DFT results

| crystal | symmetry | method | net magnetic moment μ [Bohr magnetons per atom] |
|---|---|---|---|
| monoclinic KYbC2O6 | C2/c, monoclinic | r²SCAN | 0.1 |